According to r2SCAN+U, HoFeTeO6 [P-31c] has an electron density-of-states effective mass of 16 mₑ, a conduction-band effective DOS at 300 K of 1.6e+21 per cm³, a CB1–CB2 separation within the CBM spin channel of 0.00 eV, a m_h* of 8.6 mₑ, a valence band DOS mass of 13 mₑ and an effective density of states for holes at T = 300 K of 1.1e+21 per cm³.
At the r2SCAN+rVV10 level, CsNaTcO4 [I-4] shows a critical temperature for antiferromagnetic order of 1.3 K, a mean-field ordering temperature of 3.3 K, a Weiss temperature θ_W of -0.11 K, a spin-wave bandwidth of 2.5 meV and a spin-wave velocity along the fastest direction of 1.0 km s⁻¹.
According to r2SCAN+rVV10, Na3Ba2US6 [C2/m] has a mean net atomic charge of Na from Bader analysis of 0.86 e, a mean net atomic charge of Ba from Bader analysis of 1.46 e, a mean net atomic charge of U from Bader analysis of 2.20 e and a mean net atomic charge of S from Bader analysis of -1.28 e.
At the r2SCAN+rVV10 level, RbPuGe2Cl8 [P-1] shows an average volume per atom of 30.4 Å^3/atom.
At the r2SCAN+rVV10 shifted to the HSE06 gap level, Rb2SnBr4 [Cmmm] shows a zero-frequency electronic refractive index of 1.79, a high-frequency dielectric constant of 3.22, an optical constant n at 589 nm of 1.86, a long-wavelength Δn of 0.050, a Δn at 589 nm of 0.058 and an Abbe's number of 16.
According to r2SCAN, Zr5Al2C3 [R-3m] has a bulk modulus B_0 of 142 GPa.
At the r2SCAN level, SmAgAs2 [Pnma] shows an unscreened intraband plasma energy of 2.36 eV, a lowest principal unscreened plasma frequency of 0.76 eV, a lowest volume plasmon energy E_p of 14.94 eV, an α_s (opaque sample) of 53 %, a visible transmittance T_vis at a film thickness of 10 nm of 23 % and an energy width ΔE of the hyperbolic window of 0.02 eV.
At the r2SCAN level, HfCo6Al5 [Cmmm] shows an EFG V_zz (Hf) of -0.57 ×10²¹ V/m², a (V_xx − V_yy)/V_zz at the Hf site of 0.11, a Hf quadrupolar coupling constant C_Q (absolute value) of 46.6 MHz and a highest nuclear quadrupole resonance frequency of hafnium of 9.97 MHz.
According to r2SCAN, RbPtSi [Cmce] has a Fermi-level DOS projected onto Pt 5d orbitals (per eV per Pt atom) of 0.13 and a Fermi-level DOS projected onto Si 3p orbitals (per eV per Si atom) of 0.39.
According to r2SCAN+rVV10, RbHg2AlSe4 [I222] has a computed direct gap E_g^dir of 1.69 eV and a computed band gap with SOC of 1.43 eV.
According to r2SCAN, Cu2FeInS4 [I-42m] has a shear modulus of elasticity of 26.8 GPa, a Young's modulus E of 72.2 GPa, a Poisson's ratio (μ) of 0.35, a calculated density of 4.50 g/cm^3, a bulk modulus of 79.5 GPa and an A_U of 0.83.
According to r2SCAN, ZrAu8 [I4/mmm] has a Zr–Au nearest-neighbor distance of 2.90 Å and a d_NN(Au–Au) of 2.92 Å.